Calculated properties

formula  system  method  remark  ¹⁷O QCC (C_Q) [MHz]
a-InGaZnO4 at a low density of 5.53 g/cm³  O atom (bonded to 2 In, 1 Ga and 1 Zn; 3.21 Å from the defect) at an O vacancy (charge 0; the missing O was bonded to 1 In, 1 Ga and 2 Zn; nearest metals In at 1.9 Å, Zn at 2.0 Å, Zn at 2.2 Å, Ga at 2.3 Å and Zn at 3.6 Å)  LAK on r²SCAN geometries  such values missed their lab check; a learned potential made the glass  4.20